Simulation summary

## Pd2In3 [P-3m1], Y substituting for Pd, 1 in 18
PET-MAD-S 1.6 (machine-learned potential) results
substitution energy: 1.97 eV

## orthorhombic Ba2Ga3Si [No. 69], Al_Si center, 1 in 4
hybrid DFT (HSE06) results
substitution energy: 0.47 eV

## InGa2TeSe2 [P3m1], Bi substituting for Te (site 2 of 2), 1 in 8
PBEsol+D3(BJ) results
remark: doubtful: it includes the strain energy of another functional's geometry
substitution energy: 1.31 eV

## Li2CoSnS4 [Pc], Zn substituting for Li (site 2 of 2), 1 in 8
hybrid DFT (HSE06) results
substitution energy: 1.88 eV

## CaZnSn [F-43m], Ga substituting for Sn, 1 in 8
hybrid DFT (HSE06) results
remark: doubtful: it includes the strain energy of another functional's geometry
substitution energy: 0.74 eV

## monoclinic Ag2SnSTe2 [No. 8], Se_Te center, 1 in 12
DFT (r2SCAN) results
remark: doubtful: it includes the strain energy of another functional's geometry
substitution energy: -0.25 eV

## tetragonal MgLaRhSi2 [No. 119], Bi_Si center, 1 in 10
DFT (PBEsol) results
substitution energy: 0.78 eV

## L12 VPt3, Fe_Pt center, 1 in 24
DFT (r2SCAN) results
remark: doubtful: the run may have ended in a false, metastable or unconverged electronic or spin state
substitution energy: 0.65 eV

## zircon-type ZrSiO4, Bi_Si center, 1 in 8
hybrid DFT (HSE06) results
substitution energy: 9.82 eV

## trigonal Hf2ZrC2N [No. 156], Mo_Hf center (next to 3 C and 3 N), 1 in 8
DFT (PBEsol) results
substitution energy: 2.78 eV

## chalcopyrite CuAlS2, Pd_Al center, 1 in 8
DFT (PBEsol) results
remark: doubtful
substitution energy: 3.03 eV

## trigonal ZrNi6Ge6 [No. 162], Ga_Ge center (site 2 of 3), 1 in 18
hybrid DFT (HSE06) results
remark: doubtful: it includes the strain energy of another functional's geometry
substitution energy: -0.31 eV